DFT results

compound; space group; theory; remark; PbSn3Te4–PbSn3Se4 mixing energy (Cmmm endmembers as reference) [meV/atom]
Sn3PbTe3Se; Amm2, no. 38; hybrid DFT (HSE06); doubtful: it includes the strain energy of another functional's geometry; -0.535